Computed values

HSE06 run on Cu2O (Pn-3m), Ge on Cu's site (remark: spin-orbit coupling matters here, and is left out) finished: (+1/-1) transition level above the valence band = 1.40 eV, (+1/-1) transition level below the conduction band = 0.63 eV
r2SCAN run on amorphous In-Ga-Zn oxide (In:Ga:Zn = 5:1:6), O atom (bonded to 2 In and 1 Ga; 3.88 Å from the defect) at an O vacancy (charge 0; the missing O was bonded to 1 In, 1 Ga and 1 Zn; nearest metals Ga at 1.5 Å, Zn at 1.7 Å, In at 2.4 Å, Zn at 3.2 Å and In at 3.7 Å) (remark: not checked against measurements; a learned potential made the glass; with the core hole its sign may differ) finished: O 1s binding energy shift in the initial-state approximation, relative to the O mean in the pristine film = 0.10 eV, initial-state contribution to the O 1s binding energy shift, referenced to the same atom with no defect present = -0.15 eV
r2SCAN run on amorphous gallium zinc oxide with an atomic Ga:Zn ratio of 2:1, O atom (neighbours Ga at 1.83 Å (which has 3 O), Ga at 1.89 Å (4 O), Zn at 2.13 Å (4 O); 3.15 Å from the defect) at an O vacancy holding one H (charge 0; as H on metal; the missing O was bonded to 3 Ga; nearest metals Ga at 1.7 Å, Ga at 1.9 Å, Ga at 2.2 Å, Zn at 3.1 Å and Ga at 3.1 Å) (remark: not checked against measurements; a learned potential made the glass; this form is never the stable one in HSE06) finished: ¹⁷O isotropic hfcc = -39.4 MHz, principal ¹⁷O HFCC (smallest in magnitude) = -30.8 MHz, intermediate-magnitude principal component of the oxygen-17 hyperfine interaction = -30.9 MHz, principal value of A(¹⁷O) with the largest magnitude = -56.5 MHz
PBEsol ΔSCF on r²SCAN+rVV10 geometries run on clean m-ZrO2(-111), F atom (in F5W; bonded to W; 1.3 Å above the adsorbate-free surface's top heavy atom) of reacted WF6 (split into F5W (on O and Zr) and F (on Zr)), coverage 0.75 per nm² (remark: not checked against measurements; other products may be lower) finished: F 1s binding energy shift relative to F bonded to W in gas-phase WF6 = -2.84 eV
PBE0-D3(BJ)/SMD//B3LYP-D4 with 12 explicit outer waters run on [Fe(H2O)6]³⁺(aq) + C2H8N2(aq) ⇌ [Fe(C2H9N2)(OH)(H2O)4]³⁺(aq) + H2O, ligand, in any protonation state: ethylenediamine (remark: the same calculation in ωB97M-V/SMD missed its lab check; the method's mean absolute error on like measurements is 2.2 log units; a structure keeps a stray imaginary mode) finished: log₁₀ K_bind (25 °C) = 10.7
PBE0-D3(BJ)//ωB97X-D3(BJ) run on the gas-phase silylation SiH2Cl2 + Si2H6 → SiH3SiHCl2 + SiH4 (remark: not checked against measurements) finished: H(TS) − H(separated reactants) at 298 K on the singlet (S = 0) surface = 222.9 kJ mol⁻¹
HSE06-D3(BJ)//r²SCAN+rVV10 run on 4H-SiC(11-20), otherwise H-terminated, reaction C2H4(g) → C2H4* (addition to dangling bonds; one C atom bonds to each site) at two top atoms that surface each other across a trough (bare Si and bare C), 1.07 nm² cell (remark: not checked against measurements) finished: energy change on going from the separated reactants to the product = -3.97 eV
r²SCAN+rVV10 run on hydrogen-passivated silicon (111) surface, reaction SiCl2(g) + H* → SiHCl2* (insertion in a surface bond) at a surface Si atom, 1.15 nm² cell (remark: not checked against measurements) finished: adsorption energy before reaction (negative if bound) = -0.40 eV, energy change on going from the separated reactants to the product = -1.94 eV
PBE0-D3(BJ)//ωB97X-D3(BJ) run on RhI3⁻ formation by electron attachment to gas-phase RhI4 with loss of a neutral iodine atom (remark: not checked against measurements; a ground state's spin is unsure) finished: E_th (thermochemical, 0 K) = -2.27 eV
ωB97M-V//ωB97X-D3(BJ) run on reaction AuCl2⁺(g) → AuCl(g) + Cl⁺(g) (remark: not checked against measurements; a ground state's spin is unsure) finished: energy change on dissociation at 0 K = 4.51 eV
optB88-vdW//rev-vdW-DF2 run on reaction NbH2Cp2* → NbHCp2* + H* on Si-terminated NbSi2(10-12) (remark: the same calculation in rev-vdW-DF2 missed its lab check) finished: intrinsic activation energy of the surface step, from the adsorbed reactant = 0.49 eV
RPBE ΔSCF on r²SCAN+rVV10 geometries run on pristine NiSi(010) in the Pnma setting with b as the smallest lattice parameter, surface Ni atom (bonded to 4 Si, and to O of the adsorbate; 0.1 Å above the adsorbate-free surface's top heavy atom) beside intact adsorbed CF3COOH, coverage 0.89 per nm² (remark: its lab check passed, but had no case like this; the thin slab distorts; the surface is metastable, as it has a lower form; its calibration, in a metal, may not carry over; at best metastable, as a reacted form is lower) finished: Ni 2p3/2 core-electron binding energy (CEBE) from E_F on a scale anchored to one measured line = 852.73 eV